Calculated properties

According to DFT (r2SCAN), a K atom occupying a Zn lattice site in ZnO (charge state -1) has a d(K–O) for the 3 closest O atoms of 2.41 angstrom, a harmonic potassium–oxygen stretch constant for the 3 closest oxygen atoms of 4.3 eV/Å², a K–O distance (4th nearest O atom) of 2.46 angstrom and a K–O stretching force constant for the 4th nearest O atom of 3.6 eV/Å².